Calculated properties

Q: What does LAK ΔSCF on r2SCAN geometries give for an N atom (bonded to 5 Ti at 2.05 to 2.18 Å; 3.4 Å from the defect's centre; in the electrode's outer plane) at Mg on Hf's site (3.1 Å into the amorphous HfO2 from the electrode's outer plane) in a stack of amorphous HfO₂ film with TiN(001) top and bottom electrodes and 5.2 × 10¹⁴ cm⁻² of extra oxygen (remark: atoms' shifts narrowly missed their lab check; one small model of the interface; the stack has a lower, rebuilt form)?
A: The N 1s core-electron binding energy (CEBE) from the Fermi level, with one-line calibration to experiment is 396.23 eV and the ΔBE of N 1s (reference: mean line inside the electrode, defect absent) is -1.00 eV.

Q: What does LDA give for Ruddlesden-Popper Ca3Ti2O7 (stress-free, space group Cmc21, the ideal Ruddlesden-Popper cell's axes a ≤ b) (remark: the same calculation in PBEsol on the r2SCAN+rVV10 structure missed its lab check)?
A: The clamped-ion permittivity ε∞,a is 5.53, the b-axis optical permittivity is 5.53 and the c-axis electronic dielectric constant is 5.27.

Task: estimate the r2SCAN+rVV10//rev-vdW-DF2 result for the reaction CH3N(C)CH2CH2N* → CH3NCH2CH2N* + C* on Al/Ni-terminated NiAl(110) (remark: the same calculation in rev-vdW-DF2 missed its lab check).
Answer: ETS − EIS, with the adsorbed reactant as initial state 1.23 eV

Task: estimate the PBE0-D3(BJ)//ωB97X-D3(BJ) result for the formation of the NbI₃⁺/I⁻ ion pair in electron collisions with free NbI₄ molecules (remark: not checked against measurements).
Answer: thermodynamic threshold (T = 0 K) 7.33 eV

Task: estimate the r²SCAN result for a Ga atom (bonded to 5 O; to 4 O without the defect; 3.26 Å from the defect) at an O vacancy (charge +2; the missing O was bonded to 3 Ga; nearest metals Ga at 2.5 Å, Ga at 2.7 Å, Ga at 3.3 Å, Zn at 3.3 Å and Zn at 3.4 Å) in amorphous In-Ga-Zn oxide (In:Ga:Zn = 1:2:1) (remark: such values missed their lab check; a learned potential made the glass; includes a lasting rearrangement of the glass).
Answer: ⁷¹Ga quadrupolar coupling constant C_Q 22.7 MHz and EFG tensor asymmetry 0.15

Q: What does ωB97M-V/SMD//B3LYP-D4 with no outer waters give for the aqueous [Cu(C₃H₆NO₃)(H₂O)₄]⁺ ion (octahedral, doublet, ligand bound by 1 amine N and 1 carboxyl O, protonated at alcohol O; ligand, in any protonation state: L-serinate)?
A: The Wiberg bond index (WBI) for Cu–O(carboxyl) is 0.24, the Wiberg index of the copper–amine nitrogen bond is 0.26, the smallest Wiberg bond order among the Cu–OH2 bonds is 0.06 and the largest Cu–water Wiberg bond order is 0.15.

Q: What does ωB97M-V without VV10//ωB97X-D3(BJ) give for gaseous RhCp(CO)(PF3) (name: carbonyl(cyclopentadienyl)(trifluorophosphine)rhodium) (remark: not checked against measurements)?
A: The mean electronic polarisability at zero frequency is 18.5 Å³.

Task: estimate the RPBE on rescaled rev-vdW-DF2 geometries result for Ge substituting for one Cu atom at a depth of 4.1 Å in Cu(111) (remark: the same calculation in rev-vdW-DF2 missed its lab check on pure metals).
Answer: E_f(Ge_Cu) with respect to solid Ge and Cu 0.03 eV

Task: estimate the ωB97M-V//ωB97X-D3(BJ) result for electron-impact dissociative attachment of TaCl₄I gas forming TaCl₄ and I⁻ (remark: not checked against measurements).
Answer: thermodynamic threshold (T = 0 K) -1.00 eV

Q: What does r2SCAN+rVV10 give for t-ZrO₂ (P42/nmc) (pinned to the (101) surface mesh of the polar phase at -1% biaxial strain, own lowest-energy film orientation) (remark: not checked against measurements)?
A: The shortest lattice parameter of the pseudocubic cell is 5.010 Å, the intermediate axis length of the pseudocubic unit cell is 5.096 Å and the largest pseudocubic lattice parameter is 5.209 Å.

Q: What does PBEsol ΔSCF on r2SCAN+rVV10 geometries give for a surface Ru atom (bonded to 9 Ru, and to Cl of the adsorbate; 1.2 Å below the adsorbate-free surface's top heavy atom) beside intact adsorbed SiCl2 on Ru(0001) surface with a 1/4 ML p(2×2) oxygen adlayer in hcp hollow sites (adsorption density 0.99 nm⁻²) (remark: its lab check passed, but had no case like this; a bond of the surface opens)?
A: The Ru 3d5/2 core-level binding energy (CLBE, Fermi-level reference, aligned to one measured peak) is 279.73 eV and the binding energy offset of the ruthenium 3d5/2 photoemission peak from the substrate's own peak is -0.26 eV.

Task: estimate the scalar-relativistic PBE0 result for the Be + B system (two neutral atoms in free space) (CM-frame energies, classical scattering off the repulsive wall of the lowest electronic state found) (remark: not checked against measurements).
Answer: diffusion cross section at 100 eV 0.887 Å², diffusion cross section at 300 eV 0.364 Å², diffusion cross section at 1000 eV 0.114 Å² and diffusion cross section at 3000 eV 0.0299 Å²